Simulation summary

diamond cubic silicon (space group No. 227), complex formed by an Au substitutional and a Se substitutional, charge 0, spin 1/2, about Cs symmetry, nucleus: Au with 3 Si at 2.35 to 2.37 Å and 1 Se at 2.76 Å, part of the defect and with the most spin by DD-PBE0 on HSE06 geometries (remark: transition-metal guests' couplings missed their lab check; sensitive to the k-mesh; the orbital term is left out, and may be large) => isotropic hyperfine parameter a for ¹⁹⁷Au -33.5 MHz, ¹⁹⁷Au anisotropic hyperfine coupling b (A_∥ = a + 2b) 19.2 MHz
wurtzite gallium(III) nitride, Au dopant on a Ga site, charge +1, spin 3/2, about C3v symmetry, nucleus: Au with 4 N at 2.12 Å, part of the defect and with the most spin by hybrid DFT (HSE06) (remark: transition-metal guests' couplings missed their lab check; the orbital term is left out, and may be large) => isotropic hyperfine parameter a for ¹⁹⁷Au -142 MHz, ¹⁹⁷Au anisotropic hyperfine coupling b (A_∥ = a + 2b) 0.36 MHz